DFT results

Calculations on the (10-11) surface of Sn4As3 in R-3m (7.2 Å film) with DFT (PBE) yield a work function φ of 4.33 eV.